Within PBEsol, a (001) film of LaRuSn (about 10 Å thick (on the ordered crystal's own axes), with Lu for the outermost La) is found to have a density of states N(E) averaged over approximately E_F ± 0.2 eV of 0.679 states/eV per atom.

Within HSE06, La6ZnBi2 (P-62m) is found to have a density of states N(E) averaged over approximately E_F ± 0.2 eV of 1.124 states/eV per atom.

Within r2SCAN, Pd8ZnIn2(110) surface (No. 12) (thickness t = 3.9 Å) is found to have a density of states N(E) averaged over approximately E_F ± 0.2 eV of 0.498 states/eV per atom.

The (11-20) surface of TaWCN (P-6m2) (7.3 Å film) was studied in r2SCAN, where its density of states N(E) averaged over approximately E_F ± 0.2 eV equals 0.519 states/eV per atom.